K2MnHgCl6 (110) surface in P-1, t_film = 10.8 Å
functional: DFT-PBEsol
remark: not the ground state
net spin moment: 0.50 μB per atom

TbNbO4 in C2/c, (010) surface, 11.0 Å film
functional: DFT-PBEsol
net spin moment: 1.00 μB per atom

Co5Cu (11-20) surface in P-6m2, t_film = 6.2 Å
functional: DFT-PBEsol
net spin moment: 1.44 μB per atom

ScZrRuFe (110) surface in F-43m, t_film = 11.1 Å
functional: vdW-DF-cx
net spin moment: 0.19 μB per atom